DFT-r2SCAN gives S on C's site at the Si core of the Frank partial of vacancy type in SiC (space group P63mc) (4H polytype, Burgers vector 1/4[0001], line along ⟨11-20⟩, fault plane (0001), lowest core structure found, one defect per 12.3 Å of line) a shortest bond length of S at the dislocation core in the +2 charge state of 2.23 Å, a net atomic charge of S at the dislocation core from Löwdin population analysis, charge state +2 of -0.07 e, a distance from the dislocation core center to the most stable site, q = +2 of 2.7 Å and a Voronoi excess volume, before segregation, of its most favourable core site at charge +2 of 19.3 %.
DFT-r2SCAN predicts that S_Sb substitutional defect at a 30° Shockley partial with Ga core in GaSb (space group F-43m) (Burgers vector 1/6⟨112⟩, line along ⟨110⟩, glide plane (111), core structure: glide set, with its core atoms paired along the line, one defect per 17.3 Å of line) has a shortest bond length of S at the dislocation core in the +1 charge state of 2.48 Å, a net atomic charge of S at the dislocation core from Löwdin population analysis, charge state +1 of -0.10 e, a distance from the dislocation core center to the most stable site, q = +1 of 3.2 Å and a Voronoi excess volume, before segregation, of its most favourable core site at charge +1 of 0.3 %.